Computed values

## Al, slab cut parallel to the (10-11) plane, roughly 11 Å in thickness, outermost Al sites occupied by Cu
HSE06 results
calculated band gap: 0.00 eV

## HfPd12In3 (P4/mmm), Ag substituting for Pd (site 2 of 5), 1 in 24
r2SCAN results
substitution energy E_sub: 0.23 eV

## Ca2Mg3Y (P4/mmm, #123), cadmium dopant on a magnesium site (Cd_Mg) (14-fold site), 1 out of 12
PET-OMAD-S (machine-learned potential) results
substitution energy E_sub: -0.58 eV

## Ru3PtNi2 (Pmma, #51)
HSE06 results
calculated band gap: 0.00 eV

## Hg3ZnS4 (Cm)
MACE-MPA-0 (machine-learned potential) results
G_VRH: 17.59 GPa
E_Hill: 47.39 GPa
Poisson's ratio (Voigt–Reuss–Hill average): 0.347
polycrystalline longitudinal sound velocity: 3.386 km/s
transverse wave speed c_T in a polycrystalline solid: 1.638 km/s
Debye temperature (elastic): 187.0 K

## ScTeI (Pmmn)
LDA results
remark: doubtful
electron band mass: 0.79 mₑ

## Pd3Al (P4/mbm, #127)
LDA results
remark: doubtful: it includes the strain energy of another functional's geometry
formation energy per atom: -0.66 eV per atom

## RuCoNi (I4mm, #107), (110) surface plane, 10.8 Å slab
r2SCAN results
workfunction: 4.62 eV

## A15 Mo3Al (Pm-3n), In substituting for Al, 1 in 8
PBEsol results
near-Fermi-level density of states (DOS, window half-width ≈ 0.4 eV): 0.447 states/eV per atom

## Ca2Pt4CuGe3 (P-4m2, #115), neutral platinum vacancy (V_Pt) (site 2 of 3), relative to the pure elements, supercell of 30 atoms
PBEsol results
formation energy E_f: 1.25 eV

## L12 TiIr3, rhodium dopant on a titanium site (Rh_Ti), 1 out of 8
PBEsol results
substitution energy E_sub: 3.23 eV

## Rb2LiLuCl6 (Fm-3m)
optB88-vdW results
remark: doubtful: it includes the strain energy of another functional's geometry
formation energy per atom: -2.51 eV per atom

## MnPtAl (P63/mmc)
PBEsol results
V/N: 14.1 Å³/atom

## L12 TiRh3, (111) surface plane, 8.8 Å slab
r2SCAN+SOC results
near-Fermi-level density of states (DOS, window half-width ≈ 0.2 eV): 0.948 states/eV per atom

## CaMg14Hf (P4/mmm, #123)
r2SCAN results
near-Fermi-level density of states (DOS, window half-width ≈ 0.4 eV): 0.526 states/eV per atom

## Mn3Fe4 (I4mm)
MEAM (force field) results
V/N: 12.1 Å³/atom

## YMn2B2 (I4/mmm), neutral Mn vacancy, 25-atom cell
r2SCAN results
avg. 1NN radial relaxation around the defect (+ outward, − inward): 0.174 Å
maximum change in position of a host atom: 0.176 Å

## TiNbC (R3m), P substituting for C (site 2 of 2), 1 in 8
HSE06 results
remark: doubtful: it includes the strain energy of another functional's geometry
substitution energy E_sub: 0.89 eV

## Nb5Mn (P4/mmm)
TM results
calculated band gap: 0.00 eV

## CsAgS3 (C2/c, #15)
HSE06 results
a: 6.220 Å
unit-cell parameter b: 13.77 Å
unit-cell edge length c: 7.733 Å
density ρ: 3.630 g/cm^3
avg. NN distance r_NN: 2.428 Å
lattice angle β of the conventional cell: 111.4 °

## In2Ga6AsSe7 (P1, #1), intermediate pair configuration
PBEsol+D3(BJ) results
remark: doubtful: it includes the strain energy of another functional's geometry
E_int of the pair (< 0 for attraction): 0.104 eV

## BaMg2P2O8 (P-3, #147)
r2SCAN results
V/N: 15.2 Å³/atom

## IrCo6Ni5 (Immm, #71)
PBEsol results
magnetization M: 1.14 μB/atom

## SnGe2Te3 (Cm, #8), neutral tellurium vacancy (V_Te) (site 4 of 6), supercell of 36 atoms
r2SCAN results
avg. 1NN radial relaxation around the defect (+ outward, − inward): -0.228 Å
maximum change in position of a host atom: 0.972 Å